First-principles data

LuScIn<sub>2</sub>N<sub>4</sub> (P2/m, #10); PBEsol; volume: 12 Å³/atom
Pb<sub>7</sub>Sn<sub>3</sub> (C2/m, #12), biaxial ε<sub>∥</sub> = +1%, (001) plane; PET-OMAD-S (machine-learned potential); energy relative to the unstrained cell: 0.697 meV/atom; mean in-plane stress, positive in tension: 0.373 GPa
ordered AgAlS<sub>0.5</sub>Te<sub>0.5</sub>Se (C2, #5), biaxial ε<sub>∥</sub> = -1%, (001) plane; PBEsol; lowest optical phonon at the zone centre (negative if imaginary): 26.35 cm⁻¹
Li2MgZnN2 (R3m); HSE06; calculated smallest direct gap: 2.635 eV
CaPdAg<sub>4</sub> (F-43m, #216); PET-OMAD-S (machine-learned potential) (remark: without LO-TO splitting); highest zone-center phonon: 269 cm-1
Y<sub>2</sub>AsTe (R-3m, #166), using the Y<sub>2</sub>PTe cell parameters; PBEsol; resistivity times mean free path, ρλ (in the basal plane): 15.62 10⁻¹⁶ Ω m²; resistivity times mean free path, ρλ (along c): 33.27 10⁻¹⁶ Ω m²
Ca<sub>4</sub>GeS<sub>5</sub> (I4, #79), external pressure of 2 GPa; HSE06; calculated smallest direct gap: 3.193 eV
In3Al2As3Sb2 (R3m); LDA (remark: doubtful: it includes the strain energy of another functional's geometry); formation energy: -0.2 eV/atom
La<sub>2</sub>OCl (R-3m, #166); BEEF-vdW; calculated band gap: 0.0 eV
HfMoGe<sub>2</sub> (R-3m, #166); TPSS; volume: 18 Å³/atom
GeSi3 (P2/m), -1% biaxial strain in the (010) plane; optB88-vdW; volume: 21 Å³/atom
SrB<sub>2</sub>HfO<sub>6</sub> (R-3c, #167); DD-PBE0; calculated smallest direct gap: 8.606 eV
TiNb<sub>2</sub>Co<sub>6</sub>Ga<sub>3</sub> (Immm, #71); MACE-MPA-0 (machine-learned potential); transverse speed of sound in a polycrystal: 2.731 km/s; elastic Debye temperature: 390.7 K
LiAgSO4 (I-4); r2SCAN; calculated band gap: 3.2 eV
Rh<sub>2</sub>B<sub>3</sub> (P6<sub>3</sub>/mmc, #194); PBEsol+DMFT; largest lasting moment of a d shell in the paramagnet: 0.039 μB; largest instantaneous moment of a d shell: 1.292 μB; mass enhancement of the quasiparticles: 1.057
Ti<sub>4</sub>ZnAlN<sub>2</sub> (P-6m2, #187); HSEsol; volume: 13 Å³/atom